r2SCAN run on YCd2SbO6 in R3 finished: distance to the next valence band = 0.00 eV
r2SCAN run on Ba7SrTi8O24 in #107 finished: distance to the next valence band = 0.01 eV
r2SCAN+rVV10 run on CsPbYO3 in #11 finished: distance to the next valence band = 0.20 eV
r2SCAN run on half-Heusler HfRhSb in F-43m finished: distance to the next valence band = 0.00 eV
r2SCAN+rVV10 run on C13H8N4S4 in C2/c finished: distance to the next valence band = 0.00 eV
r2SCAN run on Li2AgInCl6 in #146 finished: distance to the next valence band = 0.00 eV
r2SCAN+rVV10 run on anti-Ruddlesden-Popper Ca4Sb2O finished: distance to the next valence band = 0.00 eV
r2SCAN run on Cs3Al2F9 in #194 finished: distance to the next valence band = 0.00 eV
r2SCAN+rVV10 run on CH8N3O3P in #4 finished: distance to the next valence band = 0.00 eV
r2SCAN+rVV10 run on TlPbBr3 in R3c finished: distance to the next valence band = 0.43 eV
r2SCAN run on CaBiVO5 in #2 finished: distance to the next valence band = 0.54 eV
r2SCAN+rVV10 run on Tl6TaVS8 in #215 finished: distance to the next valence band = 0.00 eV
r2SCAN run on Rb2KAlF6 in #225 finished: distance to the next valence band = 0.00 eV
r2SCAN+rVV10 run on In4As3P in #215 finished: distance to the next valence band = 0.00 eV
r2SCAN run on Na3Rh3GeO8 in #166 finished: distance to the next valence band = 0.06 eV
r2SCAN run on sodium pentafluorotellurate(IV) (NaTeF5) in #62 finished: distance to the next valence band = 0.00 eV
r2SCAN+rVV10 run on C14H12BrNO2 in Pc finished: distance to the next valence band = 0.00 eV
r2SCAN+rVV10 run on BaCaAsF in #129 finished: distance to the next valence band = 0.00 eV
r2SCAN run on YCuS2 in #156 finished: distance to the next valence band = 0.00 eV
r2SCAN run on Dy2HfS5 in Pnma finished: distance to the next valence band = 0.12 eV
r2SCAN+rVV10 run on Sc3SBr7 in #156 finished: distance to the next valence band = 0.00 eV
r2SCAN run on Rb2Al2P2O in C2/m finished: distance to the next valence band = 0.08 eV
r2SCAN+rVV10 run on K2PbGeCl6 in R3 finished: distance to the next valence band = 1.25 eV
r2SCAN+rVV10 run on BaSrIn2Cl6 in #146 finished: distance to the next valence band = 0.09 eV
r2SCAN+rVV10 run on C5H12ClNO in #14 finished: distance to the next valence band = 0.00 eV
r2SCAN+rVV10 run on zirconium molybdate (ZrMo2O8) in #164 finished: distance to the next valence band = 0.00 eV
r2SCAN run on Ti3O3N2 in #8 finished: distance to the next valence band = 0.33 eV
r2SCAN run on YTiNbO6 in #14 finished: distance to the next valence band = 0.00 eV
r2SCAN+rVV10 run on Fr2PoBr6 in #225 finished: distance to the next valence band = 0.08 eV
r2SCAN run on V2FeRuAs2 in #6 finished: distance to the next valence band = 0.04 eV
r2SCAN+rVV10 run on Rb2AuSb in Cmcm finished: distance to the next valence band = 0.50 eV
r2SCAN+rVV10 run on KCdBr2F in #11 finished: distance to the next valence band = 0.12 eV